| Formula | Space group | Case | Method | Remark | Result |
|---|---|---|---|---|---|
| Ba2TiTaO6 (barium titanium tantalum oxide) | P4/mmm, #123 | - | DFT (PBE) | - | density of states within about 0.2 eV of the Fermi energy 0.251 states/eV per atom |
| AgAuCd2Bi2 | R3m | +1% biaxial strain in the (0001) plane | DFT (r2SCAN) | - | density of states within about 0.2 eV of the Fermi energy 0.330 states/eV per atom |
| FeCoGeSi | P2_1, #4 | (001) in-plane biaxial strain of +1.5% | DFT (PBEsol) | doubtful | density of states within about 0.2 eV of the Fermi energy 0.419 states/eV per atom; spin polarisation of the electronic states near the Fermi level -53.54 % |
| Ge3C | P-4m2 | - | DFT (LDA) | doubtful | density of states within about 0.2 eV of the Fermi energy 0.108 states/eV per atom |
| Y-Mg-Ag compound Y2Mg3Ag5 | Amm2, #38 | with the lattice vectors of Y2Mg3Cd5 | DFT (PBEsol) | - | density of states within about 0.2 eV of the Fermi energy 0.727 states/eV per atom |
| tistarite (Ti2O3) | - | +1% [11-20] uniaxial strain, lateral dimensions fixed | DFT (PBE) | doubtful | density of states within about 0.2 eV of the Fermi energy 0.413 states/eV per atom |
| Hf2AuCuSi4 | P-4m2 | - | DFT (PBE) | - | density of states within about 0.2 eV of the Fermi energy 0.388 states/eV per atom |
| Ag-Cu-Ti compound AgCu2Ti | F-43m, #216 | - | LDA (VWN) | - | density of states within about 0.2 eV of the Fermi energy 0.875 states/eV per atom; mean Fermi velocity ⟨vF⟩ 3.056 10⁵ m/s |